Calculated properties

TASK run on interstitial H near the interface of Si3N4 on the polar faces of GaN, 2.3 Å into the GaN from interface 1, the Ga face, (0001), of GaN against Si3N4, bonded to 1 N at charge +1, bonded to 2 Ga at charge -1 (remark: one site in one model; the same calculation in HSE06 missed its lab check) finished: Et − Ev (+1/-1), GaN = 2.39 eV
TASK run on near-interface V_O–H defect in the Al2O3/GaN(0001) stack, interface 1, GaN (0001) (Ga face)/amorphous Al2O3, d = 1.1 Å into the Al2O3 (remark: one site in one model; includes a wider rearrangement of the stack; its depth differs with its charge; the same calculation in HSE06 missed its lab check) finished: Et − Ev (+1/-1), GaN = 2.95 eV